{"compound": "Sb4Se3Te3", "space_group": "P-1", "system": "neutral antimony vacancy defect (VSb) (next to 2 Se and 4 Te), 30-atom supercell, elemental reference states", "method": "SevenNet-l3i5+D3(BJ) (machine-learned potential)", "formation energy [eV]": 1.0}
{"compound": "MoS4Ti", "space_group": "P-6m2", "system": "neutral sulfur vacancy defect (VS) (next to 3 Mo), 24-atom supercell, elemental reference states", "method": "optB88-vdW", "formation energy [eV]": 3.8}
{"compound": "W3MoS4Te4", "space_group": "P3m1", "system": "neutral Te vacancy (site 2 of 4), 36-atom cell, from the pure elements", "method": "r2SCAN", "remark": "doubtful: it includes the strain energy of another functional's geometry", "formation energy [eV]": 1.5}
{"compound": "C6MoSi2Ti3", "space_group": "C2", "system": "(100) facet, film thickness 4.8 Å", "method": "r²SCAN+D3(BJ)-ATM", "surface energy [J/m²]": 1.8}
{"compound": "Al2BiGa2Sb3", "space_group": "Pmm2", "method": "PBEsol", "shear modulus (Hill average) [GPa]": 26.24, "Young's modulus (Hill average) [GPa]": 66.80, "highest zone-centre vibration of the computed cell [cm⁻¹]": 314.8, "energy of mixing from Ga4Sb3Bi and Al4Sb3Bi in the Pmm2 structure [meV/atom]": 5.157, "Poisson's ratio (Hill average)": 0.273, "longitudinal speed of sound in a polycrystal [km/s]": 3.953}
{"compound": "IrNiSi2", "space_group": "Pmc21", "system": "(010) facet, film thickness 6.0 Å", "method": "PBE", "density of states within about 0.2 eV of the Fermi level [states/eV per atom]": 0.635}
{"compound": "Sr2TiNbO6", "space_group": "P4/mmm", "method": "LDA", "remark": "doubtful: it includes the strain energy of another functional's geometry", "formation energy [eV per atom]": -3.4}
{"compound": "As2Ir2La", "space_group": "P4/nmm", "system": "(100) facet, film thickness 4.3 Å", "method": "PW91", "work function [eV]": 4.0}
{"compound": "CGeSiSn", "space_group": "P3m1", "system": "(11-20) facet, film thickness 3.7 Å", "method": "PBEsol", "electron affinity [eV]": 4.1}
{"compound": "Ga2GeTe4", "system": "neutral gallium vacancy defect (VGa) (site 1 of 2) in a sheet, 28-atom supercell, elemental reference states", "method": "PBE", "remark": "doubtful: it includes the strain energy of another functional's geometry", "formation energy [eV]": 1.5}
{"compound": "Bi2Te3", "space_group": "R-3m", "system": "atomically thin sheet, 3L", "observed": "Bi2Te3 (R-3m): electron affinity 5.2 eV", "method": "r²SCAN+D4", "electron affinity [eV]": 4.4}
{"compound": "SiGe5N8", "space_group": "Pm", "system": "Al substituting for Ge (site 3 of 5), 1 in 10", "method": "PBE", "remark": "doubtful: the moment doesn't fit the electron count, so bands are partly filled on this k-mesh", "net spin moment of the cell [μB]": 0.603, "largest spin moment on one atom [μB]": 0.221}
{"compound": "Cu2IN", "space_group": "C2", "method": "PET-OMAD-S (machine-learned potential)", "volume [Å³ per atom]": 19}
{"compound": "CGe", "space_group": "R-3m", "system": "(11-20) facet, film thickness 4.9 Å", "method": "PBE", "work function [eV]": 4.7}
{"compound": "As2Fe8PbSb", "space_group": "I4mm", "method": "PBE", "remark": "doubtful: it includes the strain energy of another functional's geometry", "energy of mixing from Fe4SbAs and Fe4PbAs in the P4mm structure [meV/atom]": -2.441}
{"compound": "NbSSe", "space_group": "P-3m1", "system": "iron-for-niobium substitution (FeNb), 1/8 substitution", "method": "rev-vdW-DF2", "remark": "doubtful", "substitution energy [eV]": 1.7}